DFT results

When neutral V_Pb in alpha-PbMgNa₂ (32 atoms/cell) is calculated with DFT (r2SCAN), the average outward breathing displacement of the defect's nearest neighbours is -0.015 Å and the maximum atomic displacement in the host lattice is 0.058 Å.

When rutile CrO₂ is calculated with DFT (PBE) (remark: doubtful: it includes the strain energy of another functional's geometry), the heat of formation is -1.87 eV/atom. As measured, it has a formation enthalpy of -582 kJ/mol (298 K).

When orthorhombic CuAuSb (No. 25) is calculated with DFT (PBEsol), the electronic density of states near the Fermi level (within about 0.4 eV) is 0.338 states/eV per atom.

We ran DFT (PBE) on a (001) film of TiSi2 (about 8 Å thick) and found that its electronic density of states near the Fermi level (within about 0.2 eV) is 0.770 states/eV per atom.

We ran PBE+D3(BJ) on monoclinic Pt₂SSe₃ (No. 10) and found that its electronic density of states near the Fermi level (within about 0.4 eV) is 0.224 states/eV per atom.

When a (1 0 0)-oriented orthorhombic SnTiO₄ surface (No. 31) (9.2 Å thick layer) is calculated with DFT (PBEsol), the conduction band minimum below the vacuum level is 4.90 eV.

When tetragonal Cs₃BrI₂ (No. 123) is calculated with HSE06@PBE, the calculated bandgap energy is 4.88 eV.

We ran MACE-MPA-0 (machine-learned potential) on monoclinic CoNbTe₂ (No. 14) (remark: doubtful: it includes the strain energy of another functional's geometry) and found that its heat of formation is -0.39 eV/atom.

We ran DFT (PBE) on the (100) surface of Sc5InN6 (C2/m) (9.5 Å film) and found that its conduction band minimum below the vacuum level is 2.55 eV.

When a neutral O vacancy (6-fold site) in Ba2HgZnO4 (P4/mmm) (under +2% of biaxial strain in the (001) plane (on the ordered crystal's own axes), 32-atom cell) is calculated with DFT (PBE) (remark: doubtful), the total spin moment per cell is 0.444 Bohr magnetons and the maximum site-projected spin moment is 0.017 Bohr magnetons.

We ran HSEsol on monoclinic PbGeAs₂ (No. 8) (remark: doubtful: the step to a band edge, which was taken from another method's bands, may not hold here) and found that its calculated bandgap energy is 0.00 eV.

We ran DFT (PBE) on a (1 0 0)-oriented tetragonal ZnCd₂Te₃ surface (No. 119) (9.1 Å thick layer) and found that its conduction band minimum below the vacuum level is 3.84 eV.